Computed values

Within a collision-limit estimate on r²SCAN-D4//PBE0-D3(BJ), the gas-phase reaction Hf(NMe2)(OiPr)3 → Hf(OiPr)3 + NMe2 (remark: not checked against measurements) is found to have a log₁₀ of the upper-bound high-pressure-limit rate coefficient in s⁻¹ at 200 °C of -18.3, a log₁₀ of the upper-bound high-pressure-limit rate coefficient in s⁻¹ at 300 °C of -11.5 and a log₁₀ of the upper-bound high-pressure-limit rate coefficient in s⁻¹ at 400 °C of -6.8.

Within PBEsol ΔSCF on r²SCAN geometries, C_Al-C_Al in sapphire (Al2O3) (charge +2, atom: Al with 6 O at 1.79 to 2.26 Å, 3.1 Å from the defect) (remark: such values missed their lab check, which had only other elements) is found to have an Al 2p BE shift vs. pristine crystal of 0.79 eV.

Ir [Fm-3m] (sheared along [001] on (110), cell otherwise free to relax) was studied in r2SCAN (remark: past the first instability in r2SCAN), where its strain normal to the shear plane at 14% shear strain equals 0.8 %, its strain normal to the shear plane at 17.5% shear strain equals 1.3 %, its strain normal to the shear plane at 21% shear strain equals 1.7 %, its strain normal to the shear plane at 24.5% shear strain equals 1.9 %, its strain normal to the shear plane at 26.2% shear strain equals 2.0 % and its strain normal to the shear plane at 28% shear strain equals 1.8 %.

Within PBEsol ΔSCF on r²SCAN+rVV10 geometries, an O atom (in CH3O; bonded to C, and to 3 Mo of the surface) of the adsorbed product of the step MeOH → OMe* + H* (MeOH dissociates at a bond to H) on 0.5 ML O(3-fold hollow)/Mo(110)-(2×1) (adsorbate coverage of 0.89 per nm²) (remark: the product may have lower forms) is found to have a binding energy of the O 1s photoemission line (zero at the Fermi level, calibrated using one measured line) of 532.20 eV.